Computed values

V3MgO8 in P21/c | r²SCAN+U | electron m* at 2° relative to the c axis 3.1 mₑ | effective mass of electrons at an angle of 2° to the normal of the (100) plane 6.4 mₑ | electron effective mass along [010] 14 mₑ
MoTiC2 in R-3m | DFT-r2SCAN | V_zz(Ti) 1.85 ×10²¹ V/m² | EFG asymmetry parameter η at the Ti site 0.00 | absolute value of eQV_zz/h at the titanium nucleus 11.1 MHz | highest Ti NQR frequency 2.37 MHz | V_zz(Mo) -5.58 ×10²¹ V/m² | EFG asymmetry parameter η at the Mo site 0.00
Sb2P3O12 in R-3 | DFT-HSE06 | computed electronic band gap 1.22 eV
FrCr3S5 in C2/m | DFT-r2SCAN | Cr–S nearest-neighbor distance 2.36 angstrom | Fr–S nearest-neighbor distance 3.44 angstrom
Ga2HgTeS3 in P1 | r²SCAN+SOC | E_g (r2SCAN+SOC) 1.57 eV
PbInFr in P4/nmm | DFT-r2SCAN | imaginary part of the dielectric constant due to interband transitions at 0.5 eV 21 | imaginary part of the dielectric constant due to interband transitions at 0.75 eV 5.8 | imaginary part of the dielectric constant due to interband transitions at 1 eV 4.2 | imaginary part of the dielectric constant due to interband transitions at 1.25 eV 12 | imaginary part of the dielectric constant due to interband transitions at 1.5 eV 20 | imaginary part of the dielectric constant due to interband transitions at 2 eV 14
PtSrGe2Si in I4mm | DFT-r2SCAN | average atomic basin volume of strontium from Bader analysis 17.8 Å^3 | average atomic basin volume of platinum from Bader analysis 25.4 Å^3 | average atomic basin volume of germanium from Bader analysis 18.8 Å^3 | average atomic basin volume of silicon from Bader analysis 18.3 Å^3
C3H10N9NaO5 in Pc | r²SCAN+rVV10 shifted to the HSE06 gap | refractive index n_b at 589 nm 1.54 | refractive index at 589 nm in a direction 15° from the a axis 1.76 | refractive index n for 589 nm light polarised at 17° to the c axis 1.86
Sr3AgIn in Cmcm | DFT-r2SCAN | imaginary part of the dielectric constant due to interband transitions at 0.5 eV 67 | imaginary part of the dielectric constant due to interband transitions at 0.75 eV 35 | imaginary part of the dielectric constant due to interband transitions at 1 eV 23 | imaginary part of the dielectric constant due to interband transitions at 1.25 eV 18 | imaginary part of the dielectric constant due to interband transitions at 1.5 eV 14 | imaginary part of the dielectric constant due to interband transitions at 2 eV 6.6
In6Pd3Ba2 in P-62m | DFT-r2SCAN | unscreened Drude plasma energy 3.88 eV | lowest unscreened intraband plasma energy over electric-field directions 3.53 eV | lowest-energy plasmon 10.69 eV | −ε_1/ε_2 at 633 nm 0.61 | solar absorptance α_s (opaque) 34 % | light transmittance τ_v of a 10 nm layer 31 %
Zn4AsNBr2 in I-4 | DFT-HSE06 | computed direct gap E_g^dir 2.26 eV | computed E_g^SOC 2.18 eV
Au2Ti2C in R-3m | DFT-r2SCAN | Ti–C nearest-neighbor distance 2.11 angstrom | Ti–Au nearest-neighbor distance 2.80 angstrom
Pd4Y3Ge6 in P21/m | DFT-r2SCAN | Pd–Ge nearest-neighbor distance 2.39 angstrom | Y–Ge nearest-neighbor distance 3.02 angstrom
Al8Mn4Sm in I4/mmm | DFT-r2SCAN | elastic modulus c11 234 GPa | elastic modulus c12 28.1 GPa | elastic modulus c13 33.2 GPa | elastic modulus c33 194 GPa | elastic modulus c44 74.4 GPa | elastic modulus c66 67.4 GPa
Cu10HfLa in Pmmm | DFT-r2SCAN | V_zz(La) 10.9 ×10²¹ V/m² | EFG asymmetry parameter η at the La site 0.19 | absolute value of eQV_zz/h at the lanthanum nucleus 54.4 MHz | highest La NQR frequency 11.6 MHz | V_zz(Hf) 17.3 ×10²¹ V/m² | EFG asymmetry parameter η at the Hf site 0.38
TaPuO6 in C2/m | DFT-r2SCAN | electron effective mass along [010] 1.2 mₑ | m_e* (26° from c*) 1.6 mₑ | effective electron mass at 7° to the [10−1] direction 1.7 mₑ
NbZr6Hf in Amm2 | DFT-r2SCAN | computed E_g^SOC 0.00 eV
U2PaK3Te6 in C2/m | r²SCAN+rVV10 | E_form -1.21 eV/atom
MgCu2O4 in Imma | DFT-r2SCAN | Cu–O nearest-neighbor distance 1.87 angstrom | Mg–O nearest-neighbor distance 2.01 angstrom
Pt3Sr2GeSi4 in P-4m2 | DFT-r2SCAN | per-atom electron population of the occupied Si(3p) states 3.0 | mean energy of the filled silicon 3p states measured from the Fermi level -3.73 eV
Pd5CaB2 in Immm | DFT-r2SCAN (remark: elastically unstable) | ρ_calc 8.56 g/cm³
Bi2ZnSc6 in P-62m | DFT-r2SCAN | ρλ along the worst axis 68.4 ×10⁻¹⁶ Ω m² | charge-current spin polarization P_j 62 %
Bi2ZnLa6 in P-62m | r²SCAN+rVV10 | E_form -0.68 eV/atom
Zr6MnS2 in P-62m | DFT-r2SCAN | DOS at E_F 0.70 per eV per atom
lanthanum ditelluride in Immm | r²SCAN+rVV10 | mean Bader charge on lanthanum atoms 1.70 e | mean Bader charge on tellurium atoms -0.85 e
PdIr3Zr4 in Pm | DFT-r2SCAN | imaginary part of the dielectric constant due to interband transitions at 3 eV 20 | imaginary part of the dielectric constant due to interband transitions at 5 eV 14
Au9Cu2Ca3 in Immm | DFT-r2SCAN | Drude plasma frequency 4.17 eV | √⟨v_F²⟩ 7.76 ×10⁵ m/s | λ × ρ_0 23.7 ×10⁻¹⁶ Ω m² | minimum plasma frequency 3.70 eV | max. plasma freq. 4.59 eV | resistivity–mean free path product along the best axis 18.1 ×10⁻¹⁶ Ω m²
ZrYAs in I4/mmm | DFT-r2SCAN | imaginary part of the dielectric constant due to interband transitions at 3 eV 10 | imaginary part of the dielectric constant due to interband transitions at 5 eV 10
MgAg2Zn in P4/mmm | DFT-r2SCAN | Drude plasma frequency 8.72 eV | √⟨v_F²⟩ 13.8 ×10⁵ m/s | λ × ρ_0 9.14 ×10⁻¹⁶ Ω m² | minimum plasma frequency 8.71 eV | max. plasma freq. 8.73 eV | resistivity–mean free path product along the best axis 9.04 ×10⁻¹⁶ Ω m²
Sn4Pd3NiBa2 in P-4m2 | DFT-r2SCAN | ρλ along the worst axis 39.1 ×10⁻¹⁶ Ω m²
C15H10F3NO2 in P21 | r²SCAN+rVV10 | V_zz(N) -10.9 ×10²¹ V/m² | EFG asymmetry parameter η at the N site 0.76 | absolute value of eQV_zz/h at the nitrogen nucleus 5.40 MHz | highest N NQR frequency 5.07 MHz
In2CuMg in Cmcm | DFT-r2SCAN | per-atom electron population of the occupied Cu(3d) states 9.7 | mean energy of the filled copper 3d states measured from the Fermi level -3.59 eV | per-atom electron population of the occupied In(5s) states 1.2 | mean energy of the filled indium 5s states measured from the Fermi level -5.94 eV | per-atom electron population of the occupied In(5p) states 2.6 | mean energy of the filled indium 5p states measured from the Fermi level -3.42 eV